{"compound": "EtSH adsorbed on Ge(111), with one H on each top Ge atom", "system": "not dissociated, surface concentration 0.80E14 cm-2", "method": "RPBE-D3//r²SCAN+rVV10", "remark": "not checked against measurements", "adsorption energy (negative if bound) [eV]": -0.27}
{"compound": "beta-Si3N4", "space_group": "P63/m", "system": "(Mg_Si + Si_N) complex, charge -2, spin 1/2, on the N site with 3 Si at a mean 1.74 Å, about Cs symmetry, nucleus: N with 2 Si at 1.64 to 1.65 Å and 1 Mg at 1.89 Å, 3.68 Å from the atom with the most spin", "method": "HSE", "isotropic ¹⁴N hyperfine coupling a [MHz]": 4.74, "axial ¹⁴N hyperfine coupling b (A∥ = a + 2b) [MHz]": 0.70, "quadrupole coupling eQVzz/h of ¹⁴N [MHz]": 1.68, "field-gradient asymmetry η": 0.02, "net spin on the atom (in its Voronoi cell) [electrons]": 0.016, "net s spin on the atom (in its PAW sphere) [electrons]": 0.002}
{"compound": "alpha-Al2O3", "space_group": "R-3c", "system": "interstitial Pt, charge +1, spin 1/2, about C1 symmetry, nucleus: O with 3 Al at 1.86 to 1.94 Å and 1 Pt at 2.02 Å, 2.02 Å from the atom with the most spin", "method": "r²SCAN on HSE06 geometries", "remark": "in a test radical the isotropic part was over 25% off the all-electron value", "isotropic ¹⁷O hyperfine coupling a [MHz]": -46.0, "axial ¹⁷O hyperfine coupling b (A∥ = a + 2b) [MHz]": -17.4}
{"compound": "amorphous HfO2 with 6.7 F per nm²", "system": "C atom (bonded to 2 O and C) of intact adsorbed acetic acid, coverage 0.84 per nm²", "method": "r²SCAN ΔSCF on r²SCAN+rVV10 geometries", "remark": "not checked against measurements; one small patch, and a learned potential made the glass; the surface is metastable, as it has a lower form; at best metastable, as a reacted form is lower; a bond of the surface opens", "initial-state part of the C 1s shift (relative to C bonded to 2 O and C in gaseous AcOH) [eV]": 2.00}
{"compound": "polar orthorhombic (Pca21) Hf0.5Zr0.5O2 with Zn on 3.12% of the cation sites and compensating vacancies on 1.56% of the O sites", "system": "εxx = εyy = 0% referred to the polar phase's (001) plane, this phase's own lowest-energy orientation, one SQS realization, Zr16Hf15ZnO63", "method": "LDA", "remark": "not checked against measurements", "shortest edge of the pseudocubic cell [Å]": 4.995, "middle edge of the pseudocubic cell [Å]": 5.027, "longest edge of the pseudocubic cell [Å]": 5.190}
{"compound": "gas-phase ligand exchange Ir(acac)(cod) + Al(CH3)3 → Ir(CH3)(cod) + Al(acac)(CH3)2", "system": "acac: acetylacetonate, cod: 1,5-cyclooctadiene", "method": "r²SCAN-D4//ωB97X-D3(BJ)", "remark": "not checked against measurements; a lower saddle may exist", "transition-state enthalpy at 298 K (relative to the separated reactants, singlet path, step 2 of 2) [kJ/mol]": -93.2}
{"compound": "gaseous SbH(tBu)2", "system": "name: bis(tert-butyl)hydridoantimony", "method": "ωB97X-D3(BJ)", "zero-point energy [eV]": 6.846}
{"compound": "short-circuited Ir(111)/Hf0.5Zr0.5O2(111)/Ir(111) capacitor with the film in the ferroelectric Pca2_1 phase", "system": "6 cation planes thick, ordered alloy, fcc Ir strained to fit the film, abrupt single-domain model, polarization counted from cubic fluorite, with 1/2 O added and 1/2 H added for each outermost cation at its top interface, polarized away from the top interface", "method": "PBEsol on r²SCAN+rVV10 geometries", "remark": "not checked against measurements; includes any change in the interface's reconstruction", "energy change from the stoichiometric interface (relative to O2 and H2 at 0 K, uncorrected) [eV per OH added]": -2.28}
{"compound": "reaction ScCp2Cl* → Sc(cyclo[CCHCHCHCH])CpCl* + H* on Al/Sc-terminated Al3Sc(111) precovered with 6.9 Cl per nm²", "system": "in-plane cell area 2.03 nm²", "method": "rev-vdW-DF2", "remark": "this method missed its lab check on clean surfaces' barriers; an adsorbed state may be short-lived", "activation barrier from the adsorbed reactant [eV]": 1.13}
{"compound": "bare, unpassivated (100) MgO", "system": "F atom (in F5W; bonded to W, and to Mg of the surface; one of 3 alike) of the adsorbed product of the step WF6 → WF5* + F*, surface coverage 0.71 nm⁻²", "method": "HSE06 ΔSCF on r²SCAN+rVV10 geometries", "remark": "its lab check passed, but had no case like this; the product may have lower forms", "core-level F 1s binding energy (from the vacuum level of the adsorbate-free surface, calibrated to one measured line) [eV]": 689.33}
{"compound": "a-InGaO (In:Ga = 1:5)", "system": "O atom (neighbours Ga at 1.83 Å (which has 4 O), Ga at 1.84 Å (4 O), In at 2.19 Å (6 O)), melt-quench model no. 6, without defects, 1 eV smearing, energy calibration from the experimental ZnO peak position", "method": "r²SCAN with a full core hole", "remark": "not checked against measurements; a learned potential made the glass", "peak cross-section of the O K-edge absorption (1st of 3 peaks) [Mb]": 1.07, "peak cross-section of the O K-edge absorption (2nd of 3 peaks) [Mb]": 0.95, "peak cross-section of the O K-edge absorption (3rd of 3 peaks) [Mb]": 0.38}
{"compound": "In2O3 in the amorphous phase", "system": "In atom (bonded to 6 O; 3.41 Å from the defect) at an O vacancy (charge 0; the missing O was bonded to 4 In; nearest metals In at 2.0 Å, In at 2.1 Å, In at 2.3 Å, In at 2.8 Å and In at 3.4 Å)", "method": "r²SCAN", "remark": "not checked against measurements; a learned potential made the glass; the structure isn't a minimum in HSE06; it may ionize in a larger cell; with the core hole its sign may differ", "initial-state In 1s binding-energy shift (relative to its element's mean in the defect-free film) [eV]": 0.04, "initial-state In 1s binding-energy shift (relative to the same atom without the defect) [eV]": 0.23}
{"compound": "gaseous PMe2(SiMe3)", "system": "name: dimethyl(trimethylsilyl)phosphine", "method": "G0W0@ωB97X-D3(BJ)//ωB97X-D3(BJ)", "remark": "not checked against measurements", "binding energy of occupied level 12 (counted from the highest, with levels of like energy grouped) [eV]": 22.1, "binding energy of occupied level 13 (counted from the highest, with levels of like energy grouped) [eV]": 22.8, "binding energy of occupied level 14 (counted from the highest, with levels of like energy grouped) [eV]": 23.5}
{"compound": "single Ti-for-W substitution in a freestanding 2H-WS2 monolayer strained in plane to εxx = εyy = −2%", "method": "HSE", "remark": "not checked against measurements", "formation energy when neutral (from hcp Ti and bcc W) [eV]": 0.00}
{"compound": "pristine Mo(110) slab", "system": "band of the twist of CH2 bonded to C and three Mo (mixed with the twist of CH2 bonded to C and two Mo; one mode per cell) at the reacting site after the step Et* → CH2=CH2* + H* (earlier: Et is adsorbed alone), in-plane cell area of 1.1 nm²", "method": "r²SCAN+rVV10", "remark": "such values missed their lab check in r2SCAN+rVV10; the product may have lower forms", "harmonic wavenumber [cm-1]": 868, "harmonic wavenumber with D in place of H [cm-1]": 619}
{"compound": "4H-SiC", "space_group": "P63mc", "system": "vanadium substituting for silicon neighboring a vacancy on the carbon sublattice, 4H polytype, charge -2, spin 1/2, on the hexagonal site of C and the quasi-cubic site of Si, about Cs symmetry, nucleus: C with 3 Si at 1.84 to 1.85 Å and 1 V at 2.12 Å, 2.12 Å from the atom with the most spin, mean of 2 alike", "method": "PBEsol on HSE06 geometries", "isotropic ¹³C hyperfine coupling a [MHz]": -9.20, "axial ¹³C hyperfine coupling b (A∥ = a + 2b) [MHz]": 1.39, "net spin on the atom (in its Voronoi cell) [electrons]": 0.009}